Computed values

1. clean Pt(111) surface, O atom (in C3NiO3; bonded to C; O-C 1.16 Å; one of 2 alike) of the adsorbed product of the step Ni(CO)4 → Ni(CO)3* + CO*, adsorbate coverage of 0.94 per nm²: r2SCAN ΔSCF on r2SCAN+rVV10 geometries (remark: its lab check passed, but had no case like this; the program warned about the relaxation's electronic state; the product may have lower forms) BE(O 1s) relative to the Fermi edge with single-line experimental calibration 531.40 eV
2. CH3CH(CH3)O elimination from surface-bound Ti(CH3CH(CH3)O)4, giving adsorbed Ti(CH3CH(CH3)O)3 and adsorbed CH3CH(CH3)O, on Si/Ti-terminated Ti5Si3(0001): harmonic transition-state theory on optB88-vdW//rev-vdW-DF2 (remark: the same calculation in rev-vdW-DF2 missed its lab check on barriers; the program warned about an electronic state) log10(kf/s⁻¹) at 200 °C 9.3, log10(kf/s⁻¹) at 300 °C 9.9, log10(kf/s⁻¹) at 400 °C 10.4, log10 of the backward rate constant in site⁻¹ s⁻¹ at 300 °C and unit coverages -4.7, log10 of the reactive sticking coefficient at 300 °C 0.0
3. Pca2₁ ZrO2 with Sc on 12.5% and Mo on 6.25% of the cation sites, zero external stress, one special quasi-random Zr26Sc4Mo2O64 cell, domain-wall-free switching with interchange of the spacer and polar layers: r2SCAN+rVV10 (remark: this method missed its lab check; another path to the same state is lower; real films switch at far lower fields) intrinsic switching field from the maximum slope of the energy path, forward 10.5 MV/cm, theoretical intrinsic coercivity from the steepest slope of the polarization-reversal path, backward 12.5 MV/cm
4. amorphous SiO2 with 1.4 free OH per nm², reaction Si(HCOO)2* + HCOOH(g) → Si(HCOO)3* + H* (on O) at a top Si atom (originally bonded to 4 O), 1.45 nm² cell: HSE06-D3(BJ)//r2SCAN+rVV10 (remark: not checked against measurements; a state is an ion pair, not a neutral adsorbed molecule; a state may be metastable; another Si also takes a fifth neighbour, which the equation doesn't show; one patch of a glass that a learned potential made; the site is in a strained three-membered ring; the surface is metastable, as it has a lower form) energy change on ligand uptake -0.33 eV
5. the reaction MoH2(EtCp)2* + H* → MoH(EtCp)2* + H2* on Mo(110) precovered with 9.1 H per nm², 1.75 nm² cell: rev-vdW-DF2 (remark: this method missed its lab check on clean surfaces' barriers; an adsorbate's ring lies on the surface, and has nearly left its metal; the barrier may be too high, as the path starts above the reactants' lowest state) E_act vs. separately adsorbed reactants 2.45 eV
6. non-crystalline In–Ga–Zn oxide with [In]:[Ga]:[Zn] = 3:1:1, In atom (neighbours O at 2.10, 2.10, 2.12, 2.22 and 2.26 Å; nearest metal Zn at 3.04 Å; 5.07 Å from the defect) at an O vacancy with one H 2.9 Å away (charge 0; as H on metal; the missing O was bonded to 2 In, 1 Ga and 1 Zn; the metals nearest to the vacant site are Ga at 1.6 Å, In at 2.2 Å, In at 2.3 Å, Zn at 2.4 Å and Ga at 3.2 Å): r²SCAN (remark: a learned potential made the glass; the structure isn't a minimum in HSE06; it may ionize in a larger cell; this form is never the stable one in HSE06) s contribution to the local spin moment in the PAW sphere 0.002 electrons, spin-up minus spin-down p occupancy of the atom's PAW sphere 0.000 electrons, local d spin magnetization in the PAW sphere 0.000 electrons
7. Si0.5Ge0.5(100), with OH on each dimer's Si and H on its Ge, on alternate sides of the row, surface Si atom (bonded to O and 2 Si, and to F of the adsorbate; 1.6 Å below the adsorbate-free surface's top heavy atom) beside reacted MoF6 (split into F5Mo (on Ge) and F (on Si)), coverage 0.82 per nm²: r2SCAN on r2SCAN+rVV10 geometries (remark: one random arrangement of the alloy; other products may be lower) Si Bader charge (ground state) 1.57 e, final-state partial charge on Si from Bader analysis, including the charge of the core hole 0.83 e
8. amorphous HfSiO4, reaction Si-O + CH3OH → Si-OCH3 + H-O of one molecule with one Si-O bond, at one 1.62 Å bond picked for a low transition state, with the attacked Si bonded to 4 O, and the leaving O to 1 Si and 2 Hf at angles of 93° and 171° to the bond: r2SCAN+rVV10 (remark: barely checked against measurements; a learned potential made the glass; other bonds change too; probably about 0.2 eV too low, to judge by coupled cluster on molecules; the search is unsure in glasses with a metal; the highest of 2 saddles; includes the molecule's move from another atom, where it may react more easily; the attacked bond doesn't fully break; a higher saddle may lie on the way) ETS − E(lowest state of the molecule beside the bond) 1.33 eV